{"compound": "V3MoMn4", "space_group": "Pmmm", "method": "r2SCAN meta-GGA", "formation enthalpy [eV/atom]": -0.10}
{"compound": "C19H19FeN", "space_group": "P21", "method": "r2SCAN+rVV10", "electron effective mass along b [m_e]": 7.1, "conduction-band effective mass at 17° from [10−1] [m_e]": 14, "electron effective mass at 35° from the normal to the bc plane [m_e]": 38}